the aqueous oxidation of the Ge-Ge bond of GeH(GeH3)(SiH3)-GeH3 (a cluster model of SiGe) by H2O2, 3 further explicit waters, etchant at 1 mol/L, one-step oxidation
functional: ωB97M-V/SMD//B3LYP-D4
remark: this method missed its lab check; B3LYP-D4 and ωB97M-V disagree, so the saddle may be misplaced; probably too high, as this functional overestimates saddles with a long O-O bond; ωB97M-V's barriers for Ge and SiGe are far above those from measured etch rates
gas-phase electronic contribution to ΔG‡ at 25 °C: 81.8 kJ/mol
continuum solvation correction ΔΔG_solv to the free-energy barrier at 25 °C: 49.5 kJ/mol
zero-point vibrational energy (ZPVE) contribution to the Gibbs energy of activation at 25 °C: -1.9 kJ/mol
finite-temperature enthalpy correction to the Gibbs free energy barrier (without ZPVE) at 25 °C: 0.6 kJ/mol
activation entropy term −TΔS‡ at 25 °C: 53.0 kJ/mol

BaAu2 (P6/mmm), r2SCAN-relaxed structure
functional: r2SCAN + spin-orbit coupling + Boltzmann transport with a constant mean free path
remark: the same calculation in r2SCAN missed its lab check
ordinary low-field Hall coefficient R_H for B ∥ a at 295 K (negative for electrons): -10.1 ×10⁻¹⁰ m³/C
R_H (ordinary, B → 0, B ∥ c, T = 295 K, negative if electron-like): -5.31 ×10⁻¹⁰ m³/C
ordinary Hall effect (OHE) coefficient averaged over orientations at 295 K (weak field, negative for electrons): -8.52 ×10⁻¹⁰ m³/C

molecular O2 interstitial defect in a-InGaZnO4, adjacent to a void, where the 0 charge state is a spin-triplet O2 molecule with one O coordinated to In at 2.63 Å and the other to no cation, E_F at the conduction band edge, with respect to gaseous O2
functional: HISS
remark: a learned potential made the glass; not checked against measurements, and a related check on crystals missed; without dispersion; one site in one model
defect formation energy, q = 0: 0.46 eV
defect formation energy, q = -1: -0.16 eV
defect formation energy, q = -2: -0.97 eV

gaseous GeH2(C2H4)⁺, doublet, cation of: (ethylene)dihydridogermanium
functional: ωB97X-D3(BJ)
Hirshfeld charge on Ge: 0.57 e
Hirshfeld charge on each terminal H atom bonded to the central Ge: 0.03 e
sum of Hirshfeld atomic charges over the ethylene ligand: 0.37 e
Hirshfeld spin density on Ge: 0.49
Hirshfeld N_α − N_β for each terminal H on the central Ge: 0.01
Hirshfeld spin population on the ethylene ligand: 0.49

monoclinic hafnium(IV) oxide, (V_O–C_O) defect complex, charge -1, spin 1/2, on the O site with 4 Hf at a mean 2.20 Å and the O site with 3 Hf at a mean 2.08 Å, about C1 symmetry, nucleus: Hf with 7 O at 2.05 to 2.26 Å, 3.37 Å from the atom with the most spin
functional: r2SCAN on HSE06 geometries
remark: hardly checked against measurements for such a metal; the orbital term is left out, and may be large; the isotropic part lacks core polarization
¹⁷⁷Hf Fermi contact hyperfine interaction: 19.2 MHz
¹⁷⁷Hf dipolar HFC A_dip (A∥ = A_iso + 2A_dip): 0.43 MHz

amorphous multicomponent oxide with In, Ga and Zn cations in a mole ratio of 1:3:2, In atom (bonded to 5 O; 3.57 Å from the defect) at an O vacancy holding one H (charge -1; as H on metal; the missing O was bonded to 2 Ga and 1 Zn; nearest metals Zn at 1.9 Å, Ga at 2.0 Å, Ga at 2.7 Å, Ga at 3.2 Å and In at 3.4 Å)
functional: r²SCAN
remark: not checked against measurements; a learned potential made the glass; metals trap two of the electrons, and in HSE06 such forms are almost never as stable as charge +1; without the cell's charged background, about 0.2 eV higher per unit of positive charge; with the core hole its sign may differ
initial-state In 1s core-level binding energy shift relative to the In average in the defect-free film: -0.03 eV
In 1s BE shift (initial state only, same atom, defective minus pristine): -0.13 eV

*CH2C(CH)N → *CH2CCH + *N on theta-CuAl2(001) (Al-terminated)
functional: r2SCAN+rVV10//rev-vdW-DF2
remark: not checked against measurements; the surface itself rearranges
surface reaction energy ΔE, each adsorbate in its own cell: -0.68 eV

alpha-quartz SiO2 (P3221), N on O's site next to interstitial H, charge +1, spin 1/2, about C1 symmetry
functional: PBEsol on HSE06 geometries
total spin population on the H atoms: 0.04 electrons
total spin population on the N atoms: 0.66 electrons
total spin population on the O atoms: 0.31 electrons
total spin population on the Si atoms: -0.01 electrons